| crystal | symmetry | system | method | ¹⁷O A_iso [MHz] | anisotropic part b of the ¹⁷O hyperfine interaction (A∥ = a_iso + 2b) [MHz] | ¹⁷O CQ [MHz] | site spin magnetisation (Voronoi-cell integration) [electrons] |
|---|---|---|---|---|---|---|---|
| monoclinic zirconium(IV) oxide | P21/c | C_O–Nb_Zr pair, charge -2, spin 1/2, on the O site with 4 Zr at a mean 2.21 Å, about C1 symmetry, nucleus: O with 2 Zr at 2.03 to 2.12 Å and 1 Nb at 2.11 Å, 2.11 Å from the atom with the most spin | PBEsol on HSE06 geometries | 3.36 | -1.27 | -1.09 | 0.024 |